First-principles data

Ga3Al4P7 in R3, neutral Ga vacancy, 28-atom cell, from the pure elements; r2SCAN; defect formation energy: 4.93 eV
trigonal BaSrZn$_2$Sn$_2$ in P$\bar{3}$m1, No. 164; r2SCAN; lattice constant a: 4.653 Å; lattice constant c: 9.567 Å
Hf2NbVN4 in Cm; PBEsol; energy of formation: -1.53 eV/atom
monoclinic YSc$_2$InN$_4$ in C2/m, No. 12; PBEsol; mean electron mass: 0.42 m_e
tetragonal Ni$_9$InSb$_2$ in P4/mmm, No. 123; MS-PBEl; density of states within about 0.4 eV of the Fermi level: 0.693 states/eV per atom
monoclinic CoVO$_4$ (001) in C2/m, No. 12, film 5.9 angstroms in thickness; HSE06; largest spin moment on one atom: 1.857 μB
tetragonal TiCoSi in P4/nmm, No. 129, neutral vacancy on the cobalt sublattice, supercell of 24 atoms; mBEEF; density of states within about 0.4 eV of the Fermi level: 0.647 states/eV per atom
orthorhombic BaZnOS (100) in Pca2$_1$, No. 29, film 15.6 angstroms in thickness; HSE06; electron affinity: 1.78 eV
Ca2Bi3 in C2/m, (010) surface, 9.0 Å film; PBEsol; surface energy: 0.74 J/m2
orthorhombic BaSn$_2$O$_3$ in Cmcm, No. 63; MACE-MPA-0 (machine-learned potential); volume: 21.8 Å³/atom
CuGaAl in P4/nmm, neutral Ga vacancy, 24-atom cell; r2SCAN; density of states within about 0.4 eV of the Fermi level: 0.323 states/eV per atom
ScHf2Zr4Ti in P4/mmm, Pb substituting for Ti, 1 in 4; SOGGA (remark: doubtful: it includes the strain energy of another functional's geometry); substitution energy: -0.88 eV